HfGa3 intermetallic (space group I4/mmm) was studied in r2SCAN, where its mean Bader effective charge QB of Hf equals 1.29 e and its mean Bader effective charge QB of Ga equals -0.43 e.

actinium zinc vanadium nitride (AcZn2VN4) (space group I-42m) was studied in r2SCAN, where its mean Bader effective charge QB of Zn equals 1.06 e, its mean Bader effective charge QB of Ac equals 2.09 e, its mean Bader effective charge QB of V equals 1.97 e and its mean Bader effective charge QB of N equals -1.55 e.

lithium dysprosium germanide (LiDyGe) (space group P-62m) was studied in r2SCAN, where its mean Bader effective charge QB of Li equals 0.84 e, its mean Bader effective charge QB of Dy equals 1.48 e and its mean Bader effective charge QB of Ge equals -2.32 e.

C13H12Cl2N2OZn (space group P-1) was studied in r2SCAN+rVV10, where its mean Bader effective charge QB of N equals -1.36 e, its mean Bader effective charge QB of H equals 0.08 e, its mean Bader effective charge QB of Zn equals 1.19 e, its mean Bader effective charge QB of C equals 0.23 e, its mean Bader effective charge QB of O equals -1.16 e and its mean Bader effective charge QB of Cl equals -0.68 e.

Within r2SCAN, calcium rhodium palladium antimonide (Ca2Rh3PdSb4) (space group P-4m2) is found to have a mean Bader effective charge QB of Ca of 1.45 e, a mean Bader effective charge QB of Rh of -0.85 e, a mean Bader effective charge QB of Pd of -0.59 e and a mean Bader effective charge QB of Sb of 0.06 e.

Sc3Mg2Zr intermetallic (space group P4/mmm) was studied in r2SCAN, where its mean Bader effective charge QB of Sc equals 0.90 e, its mean Bader effective charge QB of Mg equals -0.66 e and its mean Bader effective charge QB of Zr equals -1.37 e.

Within r2SCAN+rVV10, C4H10INO (space group P21/c) is found to have a mean Bader effective charge QB of C of 0.38 e, a mean Bader effective charge QB of H of 0.14 e, a mean Bader effective charge QB of O of -1.12 e, a mean Bader effective charge QB of N of -1.11 e and a mean Bader effective charge QB of I of -0.72 e.

Pd(SeO3)2 (space group P21/c) was studied in r2SCAN, where its mean Bader effective charge QB of Pd equals 1.56 e, its mean Bader effective charge QB of Se equals 2.09 e and its mean Bader effective charge QB of O equals -0.96 e.

barium iron nitride (Ba3Fe3N5) (space group P-1) was studied in r2SCAN, where its mean Bader effective charge QB of Ba equals 1.36 e, its mean Bader effective charge QB of Fe equals 1.12 e and its mean Bader effective charge QB of N equals -1.49 e.

Within r2SCAN, manganese cobalt zinc nitride (MnCo2ZnN) (space group P4/mmm) is found to have a mean Bader effective charge QB of Mn of 0.86 e, a mean Bader effective charge QB of Co of 0.32 e, a mean Bader effective charge QB of Zn of -0.03 e and a mean Bader effective charge QB of N of -1.47 e.

Within r2SCAN+U, barium lanthanum copper oxide (Ba2LaCu3O6) (space group P4/mmm) is found to have a mean Bader effective charge QB of Ba of 1.54 e, a mean Bader effective charge QB of La of 2.12 e, a mean Bader effective charge QB of Cu of 0.86 e and a mean Bader effective charge QB of O of -1.29 e.

Within r2SCAN, TaNb2Au intermetallic (space group P4mm) is found to have a mean Bader effective charge QB of Ta of 0.58 e, a mean Bader effective charge QB of Nb of 0.40 e and a mean Bader effective charge QB of Au of -1.37 e.